Computed values

crystal  space group  case  method  calculated band gap [eV]
(100)-oriented ScAu$_{3}$ surface  #59  9.6 Å film  LDA  0.00
LaAl$_{2}$Ge$_{2}$  -  (11$\bar{2}$0)-oriented film, about 8 Å thick, with Mg for the outermost La  HSE06  0.00
Fr3KCl4  Cmmm  -  DD-RSH-CAM  7.65
CaZnAl  Imm2  (100) surface, 4.5 Å film  HSE06  0.00
(001)-oriented WIr$_{8}$ surface  #139  3.8 Å film  HISS  0.00
Y4AsP2Sb  Cmmm  -  HSE06  0.00
InSeS  #8  -  r²SCAN50  3.19
LaYBiSc$_{3}$O$_{9}$  #8  -  GW (G₀W₀@r²SCAN)  4.53
RbTlCdSe2  C2/m  (010) surface, 6.6 Å film  HSE06  2.27
CoAsO$_{4}$  #12  -  sX-LDA  5.14
Hf$_{4}$TeS$_{3}$H$_{4}$Br$_{4}$  #160  -  DD-RSH-CAM  2.89
Sc3NO3  P21/m  (010) surface, 4.7 Å film  HSE06  3.33
Cd$_{6}$MgZnS$_{8}$  #6  -  evGW0@PBEsol  2.22
SrCaZnAs$_{2}$  #36  -  HSE06  1.40
SnTe$_{2}$ (tin ditelluride)  #205  (110) facet, 10.6 Å film  LDA  0.46
BaAg2SnTe2SSe  P1  -  HSE06  1.03